Computed values

At the PBEsol (partly with r2SCAN force constants) + T-matrix and Boltzmann transport level, the point defect Na_C in zinc blende silicon carbide (q = +2, S = 1/2, Na relaxed off-site, no electron-phonon scattering) (remark: the same calculation in r2SCAN missed its lab check on dopants that give free carriers; the defect's scattering is probably a little low; leaves out scattering by the defect's spin or reorientation; rough, as it's largely extrapolated to long waves; from a small supercell, whose images affect the defect strongly; rough, as an atom is too loosely held to be harmonic) shows a lattice thermal conductivity at 300 K (1e21 defects/cm³) of 55.9 W/(m K).
At the HSE06 (partly with r2SCAN force constants) + T-matrix and Boltzmann transport level, the point defect Ti_i in aluminum nitride (charge state +2, 2 unpaired electrons, free-carrier scattering neglected, directionally averaged) (remark: the same calculation in r2SCAN missed its lab check on dopants that give free carriers; the defect's scattering is probably a little low; leaves out scattering by the defect's spin or reorientation) shows a lattice thermal conductivity at 300 K (1e17 defects/cm³) of 339 W/(m K), a lattice thermal conductivity at 300 K (1e18 defects/cm³) of 332 W/(m K), a lattice thermal conductivity at 300 K (1e19 defects/cm³) of 283 W/(m K), a lattice thermal conductivity at 300 K (1e20 defects/cm³) of 149 W/(m K) and a lattice thermal conductivity at 300 K (1e21 defects/cm³) of 52.6 W/(m K).